Calculated properties

| formula | system | method | Co–O nearest-neighbour bond length for charge +4 [angstrom] | Δr(Co) from the lattice site, q = +4 [angstrom] | Co–O nearest-neighbour bond length for charge +3 [angstrom] | Δr(Co) from the lattice site, q = +3 [angstrom] | Co–O nearest-neighbour bond length for charge -2 [angstrom] | Δr(Co) from the lattice site, q = -2 [angstrom] |
|---|---|---|---|---|---|---|---|---|
| anatase titanium dioxide | Co replacing Ti | DD-RSH-CAM | 1.76 | 0.39 | 1.79 | 0.56 | 2.04 | 0.01 |